An O atom (bonded to 1 In, 1 Ga and 2 Zn; 2.79 Å from the defect) at an O vacancy holding one H (charge -1; as H on metal; the missing O was bonded to 3 In and 1 Ga; nearest metals Ga at 1.6 Å, In at 1.8 Å, In at 2.3 Å, In at 2.7 Å and In at 3.4 Å) in amorphous mixed oxide of indium, gallium and zinc in the atomic proportions 3:1:1 was studied in HSE06 on r2SCAN geometries (remark: such values missed their lab check; a learned potential made the glass; metals trap two of the electrons, and in HSE06 such forms are almost never as stable as charge +1), where its ¹⁷O quadrupole coupling constant (C_Q) equals -2.58 MHz.

An O atom (bonded to 3 Zn; 2.97 Å from the defect) at an O vacancy with one H 4.0 Å away (charge -1; as H on metal; the missing O was bonded to 2 Ga and 2 Zn; the metals nearest to the vacant site are Ga at 1.3 Å, Zn at 1.8 Å, Zn at 2.0 Å, Zn at 3.1 Å and Ga at 3.6 Å) in amorphous mixed oxide of indium, gallium and zinc in the atomic proportions 1:3:6 was studied in HSE06 on r2SCAN geometries (remark: such values missed their lab check; a learned potential made the glass; metals trap two of the electrons, and in HSE06 such forms are almost never as stable as charge +1; includes a lasting rearrangement of the glass), where its ¹⁷O quadrupole coupling constant (C_Q) equals 4.40 MHz.

Within LAK on r2SCAN geometries, an O atom (bonded to 2 In and 1 Ga; 2.97 Å from the defect) (the higher in coupling of 2 such) at an O vacancy (charge +2; the missing O was bonded to 1 In and 2 Ga; nearest metals Ga at 1.7 Å, Ga at 1.8 Å, In at 2.1 Å, Ga at 2.9 Å and Ga at 3.2 Å) in amorphous In-Ga oxide (In:Ga = 1:1) (remark: such values missed their lab check; a learned potential made the glass; includes a lasting rearrangement of the glass) is found to have a ¹⁷O quadrupole coupling constant (C_Q) of 5.60 MHz.

An O atom (bonded to 1 In and 3 Zn; 3.08 Å from the defect) at interstitial H (charge -1; as a hydroxyl; nearest metals Zn at 2.3 Å, Zn at 2.3 Å, Zn at 2.5 Å, Zn at 2.6 Å and Zn at 2.8 Å) in amorphous mixed oxide of indium, gallium and zinc in the atomic proportions 2:1:3 was studied in HSE06 on r2SCAN geometries (remark: such values missed their lab check; a learned potential made the glass; metals trap two of the electrons, and in HSE06 such forms are almost never as stable as charge +1; includes a lasting rearrangement of the glass), where its ¹⁷O quadrupole coupling constant (C_Q) equals 1.42 MHz.

Within HSE06 on r2SCAN geometries, an O atom (of a hydroxyl; neighbours Zn at 2.01 Å (which has 4 O), Ga at 2.01 Å (5 O); H at 0.966 Å; 0.97 Å from the defect) at interstitial H (charge +1; as a hydroxyl; nearest metals Ga at 2.4 Å, Ga at 2.4 Å, Zn at 2.4 Å, Ga at 2.8 Å and Zn at 3.1 Å) in amorphous mixed oxide of indium, gallium and zinc in the atomic proportions 1:4:1 (remark: such values missed their lab check; a learned potential made the glass) is found to have a ¹⁷O quadrupole coupling constant (C_Q) of -6.08 MHz and an electric-field-gradient (EFG) asymmetry η of 0.85.

Within r2SCAN meta-GGA, an O atom (bonded to 1 In, 1 Ga and 1 Zn; 3.12 Å from the defect) at an O vacancy (charge 0; the missing O was bonded to 1 In and 2 Ga; nearest metals Ga at 1.6 Å, In at 1.7 Å, Ga at 2.8 Å, Ga at 3.2 Å and Ga at 3.6 Å) in amorphous mixed oxide of indium, gallium and zinc in the atomic proportions 2:3:1 (remark: such values missed their lab check; a learned potential made the glass; includes a lasting rearrangement of the glass) is found to have a ¹⁷O quadrupole coupling constant (C_Q) of 5.20 MHz and an electric-field-gradient (EFG) asymmetry η of 0.67.

Within r2SCAN meta-GGA, an O atom (bonded to 2 In and 2 Ga; 3.75 Å from the defect) at two interstitial H from a split H2 (charge 0; as one H on metal and a hydroxyl; the metals nearest to either H are In at 1.9 Å, In at 2.4 Å, Ga at 2.4 Å, In at 2.5 Å and In at 2.9 Å) in amorphous InGaO_x (In/Ga = 3/1) (remark: such values missed their lab check; a learned potential made the glass) is found to have a ¹⁷O quadrupole coupling constant (C_Q) of -2.23 MHz and an electric-field-gradient (EFG) asymmetry η of 0.81.

An O atom (bonded to 3 In; 2.67 Å from the defect) at interstitial H (charge -1; as H on metal; nearest metals In at 1.7 Å, In at 1.8 Å, In at 2.7 Å, Zn at 3.4 Å and Zn at 3.6 Å) in amorphous In-Zn oxide (In:Zn = 5:1) was studied in LAK on r2SCAN geometries (remark: such values missed their lab check; a learned potential made the glass; usually not the lowest form at this charge), where its ¹⁷O quadrupole coupling constant (C_Q) equals 4.95 MHz.

Within HSE06 on r2SCAN geometries, an O atom (bonded to 2 In and 1 Ga; 2.74 Å from the defect) at an O vacancy with one H 3.5 Å away (charge -1; as H on metal; the missing O was bonded to 1 In, 1 Ga and 1 Zn; the metals nearest to the vacant site are Zn at 1.7 Å, In at 1.9 Å, In at 2.4 Å, Zn at 3.3 Å and In at 3.4 Å) in amorphous In-Ga-Zn oxide (In:Ga:Zn = 2:1:2) (remark: such values missed their lab check; a learned potential made the glass; it may ionize in a larger cell; metals trap two of the electrons, and in HSE06 such forms are almost never as stable as charge +1) is found to have a ¹⁷O quadrupole coupling constant (C_Q) of 5.37 MHz.

An O atom (bonded to 3 In and 1 Zn; 3.11 Å from the defect) at an O vacancy holding one H (charge -1; as H on metal; the missing O was bonded to 1 In and 2 Ga; nearest metals Ga at 1.7 Å, Ga at 1.8 Å, In at 2.4 Å, Zn at 2.8 Å and Zn at 3.2 Å) in amorphous InGaZnO4 was studied in HSE06 on r2SCAN geometries (remark: such values missed their lab check; a learned potential made the glass; metals trap two of the electrons, and in HSE06 such forms are almost never as stable as charge +1), where its ¹⁷O quadrupole coupling constant (C_Q) equals -2.53 MHz.

An O atom (bonded to 2 Ga and 1 Zn; 3.30 Å from the defect) at interstitial H (charge -1; as a hydroxyl; nearest metals Ga at 2.4 Å, Zn at 2.7 Å, Ga at 2.8 Å, Ga at 3.0 Å and Ga at 3.0 Å) in amorphous GaZnO_x (Ga/Zn = 2/1) was studied in HSE06 on r2SCAN geometries (remark: such values missed their lab check; a learned potential made the glass; metals trap two of the electrons), where its ¹⁷O quadrupole coupling constant (C_Q) equals 5.05 MHz.

An O atom (bonded to 4 In; 3.45 Å from the defect) at an O vacancy with one H 2.4 Å away (charge -1; as H on metal; the missing O was bonded to 2 In, 1 Ga and 1 Zn; the metals nearest to the vacant site are In at 1.5 Å, In at 1.8 Å, Zn at 2.6 Å, Ga at 2.9 Å and Zn at 3.7 Å) in amorphous mixed oxide of indium, gallium and zinc in the atomic proportions 5:1:3 was studied in HSE06 on r2SCAN geometries (remark: such values missed their lab check; a learned potential made the glass; it may ionize in a larger cell; metals trap two of the electrons, and in HSE06 such forms are almost never as stable as charge +1), where its ¹⁷O quadrupole coupling constant (C_Q) equals -1.21 MHz.

An O atom (bonded to 1 Ga and 2 Zn; 3.71 Å from the defect) at interstitial H (charge +1; as a hydroxyl; nearest metals Zn at 2.4 Å, Zn at 2.5 Å, Zn at 2.6 Å, Zn at 2.8 Å and Zn at 2.8 Å) in amorphous GaZnO_x (Ga/Zn = 1/5) was studied in LAK on r2SCAN geometries (remark: such values missed their lab check; a learned potential made the glass), where its ¹⁷O quadrupole coupling constant (C_Q) equals 4.05 MHz.

Within LAK on r2SCAN geometries, an O atom (bonded to 2 In and 1 Ga; to 1 In, 1 Ga and 1 Zn without the defect; 3.29 Å from the defect) at an O vacancy (charge +2; the missing O was bonded to 1 In, 1 Ga and 1 Zn; nearest metals In at 2.3 Å, Zn at 2.7 Å, Zn at 2.7 Å, Ga at 3.2 Å and Ga at 3.4 Å) in amorphous mixed oxide of indium, gallium and zinc in the atomic proportions 4:2:3 (remark: such values missed their lab check; a learned potential made the glass; includes a lasting rearrangement of the glass) is found to have a ¹⁷O quadrupole coupling constant (C_Q) of 5.07 MHz.

An O atom (bonded to 2 In and 2 Zn; 2.92 Å from the defect) at an O vacancy (charge 0; the missing O was bonded to 3 In and 1 Zn; nearest metals Zn at 1.6 Å, In at 2.0 Å, In at 2.0 Å, In at 2.9 Å and In at 3.1 Å) in amorphous In-Zn oxide (In:Zn = 1:1) was studied in r2SCAN meta-GGA (remark: such values missed their lab check; a learned potential made the glass), where its ¹⁷O quadrupole coupling constant (C_Q) equals 5.38 MHz and its electric-field-gradient (EFG) asymmetry η equals 0.50.

An O atom (bonded to 1 Ga and 3 Zn; 2.54 Å from the defect) at an O vacancy with one H 3.8 Å away (charge -1; as H on metal; the missing O was bonded to 2 Ga and 1 Zn; the metals nearest to the vacant site are Zn at 1.7 Å, Ga at 1.8 Å, Zn at 2.1 Å, Zn at 2.4 Å and Zn at 2.8 Å) in amorphous Ga-Zn oxide (Ga:Zn = 1:2) was studied in LAK on r2SCAN geometries (remark: such values missed their lab check; a learned potential made the glass; metals trap two of the electrons, and in HSE06 such forms are almost never as stable as charge +1), where its ¹⁷O quadrupole coupling constant (C_Q) equals -2.68 MHz.

Within LAK on r2SCAN geometries, an O atom (bonded to 3 Ga; to 2 Ga without the defect; 3.09 Å from the defect) at an O vacancy with one H 2.0 Å away (charge -1; as H on metal; the missing O was bonded to 3 Ga; the metals nearest to the vacant site are Ga at 1.2 Å, Ga at 1.5 Å, Ga at 2.9 Å, Ga at 3.3 Å and Ga at 3.5 Å) in amorphous GaZnO_x (Ga/Zn = 5/1) (remark: such values missed their lab check; a learned potential made the glass; metals trap two of the electrons; includes a lasting rearrangement of the glass) is found to have a ¹⁷O quadrupole coupling constant (C_Q) of 5.80 MHz.

Within r2SCAN meta-GGA, an O atom (bonded to 2 In and 2 Zn; 3.35 Å from the defect) at interstitial H (charge -1; as H on metal; nearest metals In at 1.8 Å, In at 2.0 Å, Zn at 2.9 Å, Zn at 3.1 Å and In at 3.4 Å) in amorphous In-Zn oxide (In:Zn = 2:1) (remark: such values missed their lab check; a learned potential made the glass; usually not the lowest form at this charge) is found to have a ¹⁷O quadrupole coupling constant (C_Q) of 1.86 MHz and an electric-field-gradient (EFG) asymmetry η of 0.87.

Within r2SCAN with semicore states, an O atom (bonded to 1 In and 2 Ga at 1.91 to 2.10 Å) in amorphous InGaO_x (In/Ga = 2/1) (defect-free quenched configuration #4) (remark: such values missed their lab check; a learned potential made the glass) is found to have a ¹⁷O quadrupole coupling constant (C_Q) of 4.38 MHz.

An O atom (bonded to 3 In and 1 Zn; to 3 In without the defect; 3.51 Å from the defect) at interstitial H (charge +1; as a hydroxyl; nearest metals Zn at 2.3 Å, In at 2.5 Å, In at 2.6 Å, In at 2.8 Å and In at 2.9 Å) in amorphous InZnO_x (In/Zn = 1/2) was studied in r2SCAN meta-GGA (remark: such values missed their lab check; a learned potential made the glass), where its ¹⁷O quadrupole coupling constant (C_Q) equals 3.64 MHz and its electric-field-gradient (EFG) asymmetry η equals 0.51.

An O atom (bonded to 3 In and 1 Zn at 1.94 to 2.22 Å) in amorphous mixed oxide of indium, gallium and zinc in the atomic proportions 4:1:1 (defect-free quenched configuration #5) was studied in r2SCAN with semicore states (remark: such values missed their lab check; a learned potential made the glass; the sign means little, as η is near 1), where its ¹⁷O quadrupole coupling constant (C_Q) equals 1.36 MHz.

Within r2SCAN with semicore states, an O atom (bonded to 3 Ga at 1.83 to 1.95 Å) in amorphous InGaO_x (In/Ga = 1/5) (defect-free quenched configuration #3) (remark: such values missed their lab check; a learned potential made the glass) is found to have a ¹⁷O quadrupole coupling constant (C_Q) of 5.46 MHz.

An O atom (bonded to 3 Ga; 2.86 Å from the defect) (the lower in coupling of 2 such) at interstitial H (charge +1; as a hydroxyl; nearest metals Ga at 2.3 Å, Ga at 2.4 Å, Ga at 2.4 Å, Ga at 2.5 Å and Ga at 2.9 Å) in non-crystalline Ga2O3 was studied in r2SCAN meta-GGA (remark: such values missed their lab check; a learned potential made the glass), where its ¹⁷O quadrupole coupling constant (C_Q) equals 5.19 MHz and its electric-field-gradient (EFG) asymmetry η equals 0.24.

An O atom (bonded to 1 In and 2 Zn; 3.90 Å from the defect) at interstitial H (charge +1; as a hydroxyl; nearest metals Ga at 2.5 Å, Zn at 2.6 Å, Ga at 2.7 Å, In at 2.7 Å and In at 2.8 Å) in amorphous mixed oxide of indium, gallium and zinc in the atomic proportions 1:1:2 was studied in LAK on r2SCAN geometries (remark: such values missed their lab check; a learned potential made the glass; includes a lasting rearrangement of the glass), where its ¹⁷O quadrupole coupling constant (C_Q) equals 4.87 MHz.

An O atom (neighbours Zn at 1.99 Å (which has 4 O), Zn at 2.00 Å (4 O), Zn at 2.06 Å (4 O), In at 2.20 Å (4 O); 2.74 Å from the defect) at an O vacancy (charge +2; the missing O was bonded to 1 In and 3 Zn; nearest metals Zn at 2.3 Å, Zn at 2.3 Å, Zn at 2.5 Å, In at 2.5 Å and Zn at 3.1 Å) in amorphous In-Zn oxide (In:Zn = 1:3) was studied in HSE06 on r2SCAN geometries (remark: such values missed their lab check; a learned potential made the glass; includes a lasting rearrangement of the glass), where its ¹⁷O quadrupole coupling constant (C_Q) equals 4.20 MHz and its electric-field-gradient (EFG) asymmetry η equals 0.42.

An O atom (bonded to 2 In and 1 Ga; 3.50 Å from the defect) at interstitial H (charge +1; as a hydroxyl; nearest metals Ga at 2.6 Å, In at 2.7 Å, In at 2.8 Å, In at 2.9 Å and Zn at 3.3 Å) in amorphous In-Ga-Zn oxide (In:Ga:Zn = 5:1:6) was studied in HSE06 on r2SCAN geometries (remark: such values missed their lab check; a learned potential made the glass), where its ¹⁷O quadrupole coupling constant (C_Q) equals 4.16 MHz.

Within r2SCAN with semicore states, an O atom (bonded to 4 Zn at 1.97 to 2.00 Å) in amorphous InZnO_x (In/Zn = 1/5) (defect-free quenched configuration #5) (remark: such values missed their lab check; a learned potential made the glass; the sign means little, as η is near 1) is found to have a ¹⁷O quadrupole coupling constant (C_Q) of 2.13 MHz.

Within HSE06 on r2SCAN geometries, an O atom (bonded to 1 In, 1 Ga and 1 Zn; 2.47 Å from the defect) at an O vacancy with one H 2.9 Å away (charge -1; as H on metal; the missing O was bonded to 2 In, 1 Ga and 1 Zn; the metals nearest to the vacant site are Ga at 1.6 Å, In at 1.9 Å, Zn at 2.3 Å, In at 2.3 Å and Zn at 3.0 Å) in amorphous mixed oxide of indium, gallium and zinc in the atomic proportions 2:1:1 (remark: such values missed their lab check; a learned potential made the glass; it may ionize in a larger cell; metals trap two of the electrons, and in HSE06 such forms are almost never as stable as charge +1) is found to have a ¹⁷O quadrupole coupling constant (C_Q) of 5.91 MHz.

An O atom (bonded to 1 In and 2 Ga; to 1 In and 3 Ga without the defect; 2.59 Å from the defect) at an O vacancy (charge +2; the missing O was bonded to 1 In and 3 Ga; nearest metals In at 2.0 Å, Ga at 2.3 Å, Ga at 2.3 Å, Ga at 2.6 Å and Ga at 3.4 Å) in amorphous mixed oxide of indium, gallium and zinc in the atomic proportions 1:2:1 was studied in r2SCAN meta-GGA (remark: such values missed their lab check; a learned potential made the glass; includes a lasting rearrangement of the glass; the sign means little, as η is near 1), where its ¹⁷O quadrupole coupling constant (C_Q) equals 3.90 MHz and its electric-field-gradient (EFG) asymmetry η equals 1.

An O atom (bonded to 3 In at 2.04 to 2.20 Å) in non-crystalline In2O3 (defect-free quenched configuration #6) was studied in LAK on r2SCAN geometries (remark: such values missed their lab check; a learned potential made the glass), where its ¹⁷O quadrupole coupling constant (C_Q) equals 4.21 MHz.

Within r2SCAN meta-GGA, an O atom (bonded to 2 Ga and 1 Zn; 4.00 Å from the defect) at interstitial H (charge -1; as H on metal; nearest metals Ga at 1.5 Å, Zn at 2.1 Å, Ga at 2.7 Å, Zn at 2.9 Å and Ga at 3.1 Å) in amorphous Ga-Zn oxide (Ga:Zn = 1:1) (remark: such values missed their lab check; a learned potential made the glass; usually not the lowest form at this charge; includes a lasting rearrangement of the glass) is found to have a ¹⁷O quadrupole coupling constant (C_Q) of 5.49 MHz and an electric-field-gradient (EFG) asymmetry η of 0.40.

An O atom (bonded to 1 Ga and 3 Zn at 1.89 to 2.13 Å) in amorphous mixed oxide of indium, gallium and zinc in the atomic proportions 1:3:2 (defect-free quenched configuration #6) was studied in LAK on r2SCAN geometries (remark: such values missed their lab check; a learned potential made the glass; the sign means little, as η is near 1), where its ¹⁷O quadrupole coupling constant (C_Q) equals -2.54 MHz.